Simulation summary

Fr3La(AsO4)2 (space group P-3m1) / r2SCAN meta-GGA / nearest neighbours (As–O) 1.67 Å / nearest neighbours (La–O) 2.40 Å / nearest neighbours (Fr–O) 2.94 Å
trigonal intermetallic MgAgAu2Zn2 (space group No. 164) / r2SCAN meta-GGA / electrons per atom (filled shells, Ag 4d) 9.9 / band centre from the Fermi level (filled shells, Ag 4d) -5.17 eV / electrons per atom (filled shells, Au 5d) 9.8 / band centre from the Fermi level (filled shells, Au 5d) -5.03 eV / electrons per atom (filled shells, Zn 3d) 10 / band centre from the Fermi level (filled shells, Zn 3d) -7.70 eV